Q: What does PBE+D3(BJ) give for HfTe$_{2}$ (hafnium ditelluride) (space group #164)?
A: The average DOS within approximately ±0.2 eV of the Fermi level is 0.297 states/eV per atom and the mean carrier speed at the Fermi energy is 5.127 10⁵ m/s.